With r2SCAN+U+rVV10 shifted to the HSE06 gap, we obtain for TmCrCl6 in C2 a refractive index at 589 nm for light polarized nearly perpendicular to the ab plane of 1.86, a refractive index n at 3° from [100] (λ = 589 nm) of 1.90 and a refractive index at 589 nm for light polarized along b of 1.90.
Calculations on C2H6TeSBr4 in P-1 with r2SCAN+rVV10 shifted to the HSE06 gap yield a refractive index at 589 nm at 25° to the c axis of 2.41, a 589 nm refractive index along an indicatrix axis inclined at 13° to b of 2.53 and a refractive index n at 17° from [100] (λ = 589 nm) of 2.54.
With r2SCAN+rVV10 shifted to the HSE06 gap, we obtain for C18H16BrNO4 in P21 a refractive index at 589 nm at 10° to the c axis of 1.70, a refractive index at 589 nm for light polarized along b of 1.76 and a refractive index (589 nm, nearly ⊥ bc plane) of 1.86.
With r2SCAN+rVV10 shifted to the HSE06 gap, we obtain for Rb2CaYbSb2 in P-4m2 an ordinary refractive index at 589 nm of 2.67 and an index of refraction along c at a wavelength of 589 nm of 2.55.
With r2SCAN+rVV10 shifted to the HSE06 gap, we obtain for C8H8OS in P21/c a refractive index (589 nm, nearly ⊥ bc plane) of 1.81, a refractive index at 589 nm at 7° to the c axis of 2.29 and a refractive index at 589 nm for light polarized along b of 2.52.
Calculations on Rb5NpS6 in C2/m with r2SCAN shifted to the HSE06 gap with spin–orbit coupling yield a refractive index at 589 nm for light polarized along b of 2.26, a refractive index at 589 nm at 18° to the c axis of 2.27 and a refractive index n at 39° from [100] (λ = 589 nm) of 2.28.
With r2SCAN+U+rVV10 shifted to the HSE06 gap, we obtain for CdMn3Cl8 in R-3m an ordinary refractive index at 589 nm of 1.87 and an index of refraction along c at a wavelength of 589 nm of 1.82.
Calculations on Ca3CoNb2O9 in P21/c with r2SCAN+U shifted to the HSE06 gap yield a refractive index at 589 nm at 15° to the c axis of 2.19, a refractive index at 589 nm for light polarized along b of 2.21 and a refractive index n at 19° from [100] (λ = 589 nm) of 2.22.
With r2SCAN shifted to the HSE06 gap, we obtain for BaZn2H6 in C2/m a refractive index at 589 nm at 14° to the c axis of 2.07, a refractive index n at 22° from [100] (λ = 589 nm) of 2.13 and a refractive index at 589 nm for light polarized along b of 2.17.
Calculations on Rb3FeO3 in C2/m with r2SCAN+U shifted to the HSE06 gap yield a refractive index at 589 nm at 33° to the c axis of 1.74, a refractive index at 589 nm for light polarized along b of 1.82 and a refractive index n at 46° from [100] (λ = 589 nm) of 1.85.
Calculations on SrY2F8 in C2/m with r2SCAN shifted to the HSE06 gap yield a refractive index at 589 nm at 30° to the c axis of 1.52, a refractive index n at 18° from [100] (λ = 589 nm) of 1.54 and a refractive index at 589 nm for light polarized along b of 1.55.
With r2SCAN shifted to the HSE06 gap, we obtain for SrGeN2 in C2/c a refractive index at 589 nm for light polarized along b of 2.27, a refractive index n along [100] at λ = 589 nm of 2.27 and a RI (λ = 589 nm, ⊥ ab plane) of 2.29.
With r2SCAN+rVV10 shifted to the HSE06 gap, we obtain for CsSnPS4 in Pnma a refractive index n along [100] at λ = 589 nm of 2.48, a refractive index at 589 nm for light polarized along b of 2.61 and an index of refraction along c at a wavelength of 589 nm of 2.68.
Calculations on CaLa2O4 in Pnma with r2SCAN shifted to the HSE06 gap yield a refractive index n along [100] at λ = 589 nm of 2.04, a refractive index at 589 nm for light polarized along b of 2.06 and an index of refraction along c at a wavelength of 589 nm of 2.01.
With r2SCAN shifted to the HSE06 gap, we obtain for Ca4V2O9 in P-3c1 an ordinary refractive index at 589 nm of 2.22 and an index of refraction along c at a wavelength of 589 nm of 2.15.
With r2SCAN+rVV10 shifted to the HSE06 gap, we obtain for C14H14CoO7 in C2/c a refractive index (589 nm, nearly ⊥ bc plane) of 1.53, a refractive index at 589 nm at 5° to the c axis of 1.77 and a refractive index at 589 nm for light polarized along b of 1.96.
With r2SCAN shifted to the HSE06 gap, we obtain for Ba3SrSb2O9 in P-3m1 an ordinary refractive index at 589 nm of 2.00 and an index of refraction along c at a wavelength of 589 nm of 2.01.
Calculations on LaGaOSe2 in Pca21 with r2SCAN shifted to the HSE06 gap yield a refractive index n along [100] at λ = 589 nm of 2.56, a refractive index at 589 nm for light polarized along b of 2.77 and an index of refraction along c at a wavelength of 589 nm of 2.61.
Calculations on CaScIO6 in P-31c with r2SCAN shifted to the HSE06 gap yield an ordinary refractive index at 589 nm of 1.89 and an index of refraction along c at a wavelength of 589 nm of 1.79.
With r2SCAN shifted to the HSE06 gap, we obtain for NASICON-type CuTi2(PO4)3 an ordinary refractive index at 589 nm of 2.05 and an index of refraction along c at a wavelength of 589 nm of 2.51.
With r2SCAN+rVV10 shifted to the HSE06 gap, we obtain for niobium pentachloride (NbCl5) in P21/c a refractive index at 589 nm for light polarized along b of 2.16, a refractive index at 589 nm at 62° to the c axis of 2.17 and a refractive index n at 18° from [100] (λ = 589 nm) of 2.35.
With r2SCAN+rVV10 shifted to the HSE06 gap, we obtain for C16H16Cl2GaNO3 in P-1 a refractive index n at 26° from [100] (λ = 589 nm) of 1.63, a 589 nm refractive index along an indicatrix axis inclined at 57° to b of 2.00 and a 589 nm refractive index along an indicatrix axis inclined at 37° to b of 2.36.
Calculations on Rb2PdI2Cl4 in I4/mmm with r2SCAN+rVV10 shifted to the HSE06 gap yield an ordinary refractive index at 589 nm of 2.22 and an index of refraction along c at a wavelength of 589 nm of 2.24.
Calculations on TlSn2VF8 in P-1 with r2SCAN+U shifted to the HSE06 gap yield a refractive index at 589 nm at 44° to the c axis of 1.78, a refractive index n at 35° from [100] (λ = 589 nm) of 1.81 and a refractive index at 589 nm at 46° to the c axis of 1.92.
With r2SCAN shifted to the HSE06 gap, we obtain for Am2O2(CO3) in Cmcm a refractive index n along [100] at λ = 589 nm of 2.01, a refractive index at 589 nm for light polarized along b of 2.08 and an index of refraction along c at a wavelength of 589 nm of 2.19.
With r2SCAN shifted to the HSE06 gap, we obtain for NASICON-type sodium zirconium arsenate an ordinary refractive index at 589 nm of 1.71 and an index of refraction along c at a wavelength of 589 nm of 1.72.
Calculations on strontium arsenide (Sr3As2) in P-3m1 with r2SCAN+rVV10 shifted to the HSE06 gap yield an ordinary refractive index at 589 nm of 3.89 and an index of refraction along c at a wavelength of 589 nm of 3.27.
With r2SCAN shifted to the HSE06 gap, we obtain for NaAtO2F2 in Cmcm a refractive index n along [100] at λ = 589 nm of 1.72, a refractive index at 589 nm for light polarized along b of 1.74 and an index of refraction along c at a wavelength of 589 nm of 2.01.
With r2SCAN+U+rVV10 shifted to the HSE06 gap, we obtain for Rb2VCl6 in Immm a refractive index n along [100] at λ = 589 nm of 2.04, a refractive index at 589 nm for light polarized along b of 2.00 and an index of refraction along c at a wavelength of 589 nm of 1.96.
Calculations on TiCl3 in C2/c with r2SCAN+U+rVV10 shifted to the HSE06 gap yield a refractive index at 589 nm at 25° to the c axis of 1.91, a 589 nm refractive index along an indicatrix axis inclined at 3° to b of 1.98 and a refractive index n at 26° from [100] (λ = 589 nm) of 2.10.
Calculations on Yb4OCl6 in P63mc with r2SCAN shifted to the HSE06 gap yield an ordinary refractive index at 589 nm of 1.99 and an index of refraction along c at a wavelength of 589 nm of 2.03.
With r2SCAN shifted to the HSE06 gap, we obtain for CsZnRhF6 in Imma a refractive index n along [100] at λ = 589 nm of 1.68, a refractive index at 589 nm for light polarized along b of 1.63 and an index of refraction along c at a wavelength of 589 nm of 1.62.